Formula & Symmetry & System & Functional & Remark & Result \\
\hline
dissociation of adsorbed OBO into adsorbed BO and O on Ir(211) & - & - & rev-vdW-DF2 & this method missed its lab check; the barrier may be too low, as DFT didn't follow the whole path & E$_{TS}$ − E$_{IS}$, with the adsorbed reactant as initial state 1.07 eV \\
the gas-phase dissociation CHCl2I → CHClI + Cl & - & - & r2SCAN-D4//ωB97X-D3(BJ) & not checked against measurements & bond dissociation energy at 0 K 2.96 eV \\
SiOₓ (amorphous, x = 1.75, cell formula Si$_{40}$O$_{70}$) & - & reaction Si-Si + H2O → Si-OH + H-Si of one molecule with one Si-Si bond, search over bonds of this kind, lowest result & r2SCAN+rVV10 & barely checked against measurements; the glass is a bond-switching model; probably about 0.2 eV too low, to judge by coupled cluster on molecules & saddle-point energy (isolated molecule + pristine glass taken as zero) 1.52 eV \\
rhombohedral IGZO (ZnInGaO$_4$) & R3m, #160 & Ca$_\text{In}$ center, ordered structure, -1 charge state, defect concentration 1×10²⁰ cm⁻³, electron-phonon scattering neglected & r2SCAN + T-matrix and Boltzmann transport & this method missed its lab check on dopants that give free carriers; the defect's scattering is probably a little low; the real, disordered material conducts heat much less well & average phonon-defect relaxation rate 1/τ at 0.5 THz, force-constant change only 0.0046 ns⁻¹; average phonon-defect relaxation rate 1/τ at 1 THz, force-constant change only 0.065 ns⁻¹; average phonon-defect relaxation rate 1/τ at 1.5 THz, force-constant change only 0.32 ns⁻¹; average phonon-defect relaxation rate 1/τ at 2 THz, force-constant change only 32 ns⁻¹; average phonon-defect relaxation rate 1/τ at 3 THz, force-constant change only 24 ns⁻¹; average phonon-defect relaxation rate 1/τ at 4 THz, force-constant change only 16 ns⁻¹ \\
bare Mo(110) & - & H2 adsorbed on a full inhibitor layer of (dimethylamino)trimethylsilane (bound by SiMe3(NMe2) → SiC5H14N* + ½ H2; 2.0 per nm²), 1.54 nm² cell, gas at 10 Pa & transition-state theory on optB88-vdW//r2SCAN+rVV10 & r2SCAN+rVV10 missed its lab check on layers' densities and losses & log10 θ$_{eq}$ of the intact molecule at 250 °C, neglecting reactions -9.4 \\
alpha-Al2O3 & R-3c & C on Al's site, charge +3, spin 1, about C1 symmetry, nucleus: O with 4 Al at 1.88 to 2.05 Å, 2.41 Å from the atom with the most spin & DD-PBE0 on HSE06 geometries & - & ¹⁷O A$_{iso}$ -15.9 MHz; ¹⁷O anisotropic HFCC A$_{aniso}$ (A∥ = A$_{iso}$ + 2A_aniso) -15.2 MHz; e²qQ/h for ¹⁷O -1.26 MHz; atomic spin population (Voronoi partitioning) 0.173 electrons \\
tetragonal LuAu$_4$ & I4/m, #87 & r2SCAN-relaxed structure & PBEsol + Boltzmann transport with a constant mean free path & the same calculation in r2SCAN missed its lab check & ordinary Hall effect (OHE) coefficient in a weak a-axis magnetic field at 295 K (negative for electrons) 3.54 ×10⁻¹⁰ m³/C; R$_H$ (ordinary, B → 0, B ∥ c, T = 295 K, negative if electron-like) -0.124 ×10⁻¹⁰ m³/C; directionally averaged low-field Hall coefficient R$_0$ at T = 295 K 2.32 ×10⁻¹⁰ m³/C \\
one adsorbed ruthenium atom at a step with a triangular microfacet (B type) on the (111) surface of platinum & - & - & PBEsol & the same calculation in r2SCAN+rVV10 missed its lab check on metal adatoms & energy change on adsorbing a free atom at the step's foot (negative if bound) -6.164 eV \\
bare CoSi$_2$(111) slab whose topmost trilayer is Si–Co–Si & - & Al atom (in CH3Al; bonded to C, and to 3 Si and 3 Co of the surface) of reacted AlMe3 (split into CH3Al (on Co and Si) and 2 × CH3 (on Si)), adsorbed at a surface density of 0.91 × 10¹⁴ per cm² & r2SCAN+rVV10 & other products may be lower & aluminum–carbon bond length 1.96 angstrom; d(Al–Si_surf) 2.55 angstrom; d$_{min}$(Al_ads–Co_surf) 2.73 angstrom; d$_{max}$(Al–Co_surf) 2.74 angstrom; height above the topmost non-hydrogen atom of the adsorbate-free surface 1.2 angstrom \\
amorphous In-Ga-Zn oxide (In:Ga:Zn = 1:3:2) & - & O atom (bonded to 1 In and 2 Ga; 3.30 Å from the defect) at an O vacancy (charge +2; the missing O was bonded to 1 In, 1 Ga and 1 Zn; nearest metals In at 2.4 Å, Zn at 2.4 Å, Ga at 3.2 Å, Ga at 3.3 Å and In at 3.4 Å) & r2SCAN & not checked against measurements; a learned potential made the glass; includes a lasting rearrangement of the glass; without the cell's charged background, about 0.2 eV higher per unit of positive charge; with the core hole its sign may differ & initial-state O 1s core-level binding energy shift relative to the O average in the defect-free film 0.31 eV; initial-state ΔBE(O 1s) vs. the same atom without the defect -0.12 eV \\
dissociative (e,2e) reaction of gas-phase SOF$_2$ leading to neutral SF$_2$ and the O⁺ ion & - & - & CCSD(T)//ωB97X-D3(BJ) & not checked against measurements & thermodynamic energy threshold E$_{thr}$ at 0 K 18.99 eV \\
substitutional Ag on the Ti site in amorphous Ti$_{47}$N$_{33}$O$_{20}$ & - & avg. over sites & RPBE on r2SCAN geometries & not checked against measurements; a learned potential made the glass & substitution energy with bulk Ag and bulk Ti as reference states 4.40 eV \\
a-Si$_3$N$_4$ with 4.3 NH$_2$/nm² and 4.3 NH/nm² & - & reaction N-H* + HfCl4 → N-HfCl3* + HCl at a full inhibitor layer of 1,2-ethanedithiol (bound by ethanedithiol + NH2* → C2H5S2* + NH3; 3.4 per nm²), less one molecule per cell,, supercell area 1.16 nm², p$_{gas}$ = 10 Pa & transition-state theory on HSE06-D3(BJ)//r2SCAN+rVV10 & not checked against measurements; a lower path may exist; an unconfirmed saddle; its edge-sharing tetrahedra may be unusually reactive; one patch of a glass that a learned potential made; other bonds change too; the reference layer relaxed to a lower form; the slab has a lower form; with estimated vibrations & lg(r$_{net}$ / s⁻¹) per site, competing pathways excluded, T = 150 °C -7.9; lg(r$_{net}$ / s⁻¹) per site, competing pathways excluded, T = 250 °C -4.2; lg(r$_{net}$ / s⁻¹) per site, competing pathways excluded, T = 350 °C -3.0 \\
free pair of neutral silicon and zinc atoms & - & lowest electronic state found, unrestricted calculation & scalar-relativistic r2SCAN & - & number of excess majority-spin electrons at a distance of 1.4 Å 2; number of excess majority-spin electrons at a distance of 1.5 Å 2; number of excess majority-spin electrons at a distance of 1.6 Å 2; number of excess majority-spin electrons at a distance of 1.8 Å 2; number of excess majority-spin electrons at a distance of 2 Å 2; number of excess majority-spin electrons at a distance of 2.2 Å 2 \\
amorphous Ta2O5 with 4.7 OH per nm² & - & reaction O-H* + HfCl4 → O-HfCl3* + HCl at a full inhibitor layer of bis(dimethylamino)dimethylsilane (bound by SiMe2(NMe2)2 + H* → SiC4H12N* + C2H7N; 3.1 per nm²), 1.27 nm² cell & ωB97M-V//r2SCAN+rVV10 & not checked against measurements; one patch of a glass that a learned potential made; the separated products may be too high; the slab has a lower form & reaction energy from the separated reactants to the separated products 0.53 eV \\
Mo(PF$_3$)$_5$(a) → Mo(PF$_3$)$_4$(a) + PF$_3$(a) at the Si-terminated Mo$_3$Si(110) surface & - & - & harmonic transition-state theory on r2SCAN+rVV10//rev-vdW-DF2 & the same calculation in rev-vdW-DF2 missed its lab check on barriers & log10 k$_b$ (s⁻¹ per site, unit coverages) at 300 °C -3.3 \\
CO adsorbed on bare Rh(111) & - & coverage 1.01 per nm², intact & r2SCAN+rVV10 & - & shortest bond from adsorbate C to surface Rh 2.06 angstrom; largest C-O bond length change upon adsorption 0.056 angstrom \\
anatase (titanium(IV) oxide) & - & V$_\text{O}$–Al$_\text{Ti}$ center, charge +2, spin 1/2, about C1 symmetry, nucleus: O with 3 Ti at 1.90 to 2.03 Å, 2.7 Å from the atom with the most spin & r2SCAN on HSE06 geometries & the defect's images may have set the spin's place; the sign means little, as η is near 1 & e²qQ/h for ¹⁷O -0.96 MHz \\
thermal ALD of TiSi2 on Si-terminated C54-TiSi2(111) from Ti(N(CH3)2)3Cp, then SiH3Cl & - & doses: 10 Pa for 2 s then 100 Pa for 10 s, with 5 s purges & a mean-field microkinetic model on r2SCAN+rVV10//rev-vdW-DF2 (worse than guessing on published processes) & this model missed its lab check; the model has no sink for the precursor's carbon, so any that stays limits growth; saturation is unsure, as dense layers rebuild the surface; no growth of TiSi2, with solid SiC favoured; that may be false, as this functional puts deposition too far uphill & net Si loading per cycle at T = 400 °C 0.00 atoms/nm²; net Ti loading per cycle at T = 400 °C 0.00 atoms/nm² \\
gaseous GaC12H25N2 in the saturated vapor over solid Ga2(C8H15N2)2(Et)4 (C8H15N2 has SMILES CCC(C)N=C1CCC[N-]1) & - & molecular solid in P21/c, primitive cell of 2 formula units, assumed to pack like the corresponding aluminum compound & rev-vdW-DF2 & this method missed its lab check on differences between like compounds; melting and decomposition are ignored; this method overstates metal-organics' vapor pressures, on average over tenfold; this functional's sublimation energies depend on the pseudopotentials & mole fraction in the saturated vapor at a total pressure of 1 Torr 1 \\
cubic zirconium(III) nitride (ZrN) & Fm$\bar{3}$m, #225 & vacancy-mediated copper diffusion, substituting for N, as a complex with a vacant N site & optB86b-vdW on r2SCAN geometries & not checked against measurements; activation energies built on it missed their lab check & barrier to long-range 3D migration 3.09 eV; highest transition-state energy among the impurity hops, referenced to the ground-state impurity–vacancy complex 2.90 eV \\
amorphous WO$_3$ surface bearing 4.1 OH groups per square nanometer, a model of the native oxide on W metal & - & reaction O-H* + Ru(cymene)(chd) → O-Ru(chd)(cymene·H)* (Ru(cymene)(chd) = (1,3-cyclohexadiene)(p-cymene)ruthenium), supercell area 1.46 nm², p$_{gas}$ = 10 Pa & transition-state theory on HSE06-D3(BJ)//r2SCAN+rVV10 & r2SCAN+rVV10 missed its lab check on sticking probabilities; a lower path may exist; its electronic state is in doubt; one patch of a glass that a learned potential made & log10(k$_{rev}$/s⁻¹) at 250 °C -4.4 \\
a shorted capacitor of polar (Pca21) HfO2 (001) between Ta-ended TaN(111) electrodes & - & 8 cation planes thick, rock-salt TaN strained to fit the film, abrupt single-domain model, polarization counted from cubic fluorite, planes counted from the interface that the polarization points away from & r2SCAN+rVV10 & not checked against measurements; an electrode reconstructed & out-of-plane polar off-centering of cations relative to anions in cation plane 2 0.30 angstrom; out-of-plane polar off-centering of cations relative to anions in cation plane 3 0.31 angstrom; out-of-plane polar off-centering of cations relative to anions in cation plane 4 0.31 angstrom; out-of-plane polar off-centering of cations relative to anions in cation plane 5 0.32 angstrom; out-of-plane polar off-centering of cations relative to anions in cation plane 6 0.32 angstrom; out-of-plane polar off-centering of cations relative to anions in cation plane 7 0.32 angstrom \\
beta-Ga2O3 & C2/m & As on O's site, charge +2, spin 1/2, on the O site with 3 Ga at a mean 1.91 Å, about C1 symmetry, nucleus: Ga with 4 O at 1.82 to 1.89 Å, 3.06 Å from the atom with the most spin & DD-PBE0 on HSE06 geometries & this charge is never the stable one & e²qQ/h for ⁶⁹Ga 15.1 MHz; atomic spin population (Voronoi partitioning) 0.004 electrons \\